## interfacial diffusion of Pd along the Ti-terminated Rh(111)–TiN(111) coincidence boundary, periodic interface cell with 16:13 surface cells, 13.9° between the lattices, TiN strain -0.4% × -0.4%
DFT (PBEsol) results
remark: the same calculation in r2SCAN missed its lab check; an idealized interface; metastable, as the host can rebuild around the defect
migration energy of the Pd–vacancy pair on Rh sites along [1̄01]: 1.97 eV
migration energy of the Pd–vacancy pair on Rh sites along [12̄1]: 1.97 eV